Simulation summary

At the r2SCAN level, Rb2Tl3AgO2S in Pmm2 shows a formation energy per atom of -0.62 eV per atom.